* orthorhombic Ag2CdSiSe4 (space group Pmn21): MS-PBEl harmonic mean of the directional hole effective masses 0.763 m_0
* tetragonal AlB4N5 (space group I-4m2): MVS harmonic mean of the directional hole effective masses 0.937 m_0
* monoclinic CsRb2NbSe3Te (space group Cm): LDA harmonic mean of the directional hole effective masses 2.333 m_0
* tetragonal CsKRb2Mg4As4 (space group I4mm): r²SCAN harmonic mean of the directional hole effective masses 0.683 m_0
* monoclinic MgHgS2 (space group Cm): optB88-vdW (remark: doubtful) harmonic mean of the directional hole effective masses 1.466 m_0
* tetragonal Cs2GeF4Br2 (space group I4/mmm): PBEsol (remark: doubtful) harmonic mean of the directional hole effective masses 3.303 m_0
* CuBSSe (space group Cc): r²SCAN harmonic mean of the directional hole effective masses 0.400 m_0, Voigt–Reuss–Hill shear modulus 60.70 GPa, Hill-averaged Young's modulus 153.7 GPa, Poisson's ratio (Voigt–Reuss–Hill average) 0.266, longitudinal sound velocity v_l (polycrystalline) 6.175 km s⁻¹
* hexagonal La2YScO6 (space group P-6m2): r²SCAN harmonic mean of the directional hole effective masses 1.593 m_0, maximum zone-centre vibrational frequency of the computational cell 646.5 cm⁻¹, E_mix (ref. LaYO3 and LaScO3, both P-6m2) 16.92 meV atom⁻¹
* monoclinic Ga2STe2 (space group Cc): PBEsol harmonic mean of the directional hole effective masses 0.347 m_0, Voigt–Reuss–Hill shear modulus 18.06 GPa, Hill-averaged Young's modulus 44.10 GPa, Poisson's ratio (Voigt–Reuss–Hill average) 0.221, longitudinal sound velocity v_l (polycrystalline) 3.161 km s⁻¹, polycrystalline transverse sound velocity 1.892 km s⁻¹
* triclinic ZnAsSe2S (space group P-1): rVV10 (remark: doubtful) harmonic mean of the directional hole effective masses 0.781 m_0
* monoclinic CuCdAlSe3 (space group Cm): r²SCAN (remark: doubtful) harmonic mean of the directional hole effective masses 0.341 m_0
* AgHg2ScSe4 (space group I-42m): r²SCAN harmonic mean of the directional hole effective masses 1.552 m_0
* orthorhombic Mg2HgZnTe2Se2 (space group Pmm2): LDA (remark: doubtful) harmonic mean of the directional hole effective masses 0.236 m_0
* tetragonal CsRbLi2Se2 (space group P4mm): optB88-vdW harmonic mean of the directional hole effective masses 0.938 m_0
* rhombohedral Ba2SrIn4O9 (space group R32): PBEsol (remark: doubtful) harmonic mean of the directional hole effective masses 1.838 m_0
* tetragonal Mg4SSe2Te (space group P-4m2): mBEEF (remark: doubtful) harmonic mean of the directional hole effective masses 0.736 m_0